Calculated properties

| Compound | Symmetry | Case | Functional | Remark | Result |
|---|---|---|---|---|---|
| TiTaRuCo5 | Pmm2 | - | DFT (LDA) | - | electronic density of states near the Fermi level (within about 0.2 eV) 1.121 states/eV per atom |
| Li4Co3OF8 | Cm | (100) in-plane biaxial strain of +2% | hybrid DFT (HSE06) | - | theoretical VBM–CBM gap 3.82 eV |
| TiVN2 | Pmm2 | (010) in-plane biaxial strain of +2% | DFT (r2SCAN) | - | electronic density of states near the Fermi level (within about 0.2 eV) 0.776 states/eV per atom; average Fermi velocity 2.074 10⁵ m/s; elastic strain energy 15.53 meV atom⁻¹; average in-plane normal stress (+ tensile, − compressive) 13.65 GPa |
| In3Ga3S2Se4 | - | two-dimensional (2D) nanosheet | DFT-PBEsol | doubtful | conduction band minimum below the vacuum level 4.24 eV |
| H4MnO2Br2 | C2/m | ε_[010] = +2%, uniaxial | DFT (r2SCAN) | not the ground state | average volume per atom 14.8 Å3/atom |
| In3PAs2 | Imm2 | - | DFT-PBE | - | formation energy -0.24 eV per atom |
| ordered In0.75Ga0.25Te0.5Se0.5 | F222 | - | WC | - | formation energy -0.32 eV per atom |
| Ti3Mo3Al2C4 | P3m1 | (10-10) in-plane biaxial strain of -1% | DFT-PBE | - | electronic density of states near the Fermi level (within about 0.4 eV) 0.433 states/eV per atom; elastic strain energy 3.133 meV atom⁻¹; average in-plane normal stress (+ tensile, − compressive) -4.015 GPa |
| HfSeS | P-3m1 | (0001) in-plane biaxial strain of +1.5% | PET-MAD-S 1.6+D3(BJ) (machine-learned potential) | - | average volume per atom 24.2 Å3/atom |
| Na2TaNbO6 | P4/mmm | +2.25% shear strain between [001] and [100] | DFT-PBEsol | - | mean NN distance 2.126 Å; shortest Ta–neighbor distance in the first coordination shell 1.973 Å; distance from Ta to its farthest first-shell neighbor 1.977 Å |
| CsFeSe2 | Immm | opposite spins on successive (100) layers | DFT-PBE | - | total magnetic moment per atom 0.00 μB per atom |
| TaWRu6 | P4/mmm | - | DFT (r2SCAN) | - | electronic density of states near the Fermi level (within about 0.2 eV) 0.985 states/eV per atom |
| LuFe6Ge3Si3 | P-6m2 | +2.4% uniaxial deformation along [0001], cell otherwise fixed | DFT-PBEsol | doubtful | elastic strain energy 7.113 meV atom⁻¹ |
| Pb2ZrSnO6 | I4mm | - | DFT (LDA) | - | formation energy -2.23 eV per atom |
| ordered Sc0.5Ga0.5N | P3m1 | constrained to the ScAlN2 lattice | DFT-PBEsol | without LO-TO splitting | highest Γ-point phonon frequency 641 1/cm |
| PtCu3Sn4 | P2/m | - | PET-OMAD-S (machine-learned potential) | - | softest optical mode frequency at q = 0 (negative if unstable) 49.25 1/cm |